Calculated properties

| crystal | symmetry | case | theory | result |
|---|---|---|---|---|
| GaAs | - | B<sub>Ga</sub>-As<sub>Ga</sub> complex, q = +1, S = 1/2, approximate Cs symmetry | DD-PBE0 on HSE06 geometries | total arsenic spin population 0.83 electrons; total boron spin population 0.02 electrons; total gallium spin population 0.14 electrons |
| C | Fd-3m | As on C's site next to N on C's site, charge +1, spin 1/2, about Cs symmetry | r2SCAN on HSE06 geometries | total arsenic spin population 0.00 electrons; total carbon spin population 0.84 electrons; total nitrogen spin population 0.16 electrons |
| 4H-SiC | P6<sub>3</sub>mc, no. 186 | Be<sub>Si</sub>-As<sub>Si</sub> complex, 4H polytype, q = 0, S = 1/2, Si(h)–Si(k) pair, ≈C1 point group | hybrid DFT (HSE06) | total arsenic spin population 0.00 electrons; total beryllium spin population 0.06 electrons; total carbon spin population 0.90 electrons; total silicon spin population 0.04 electrons |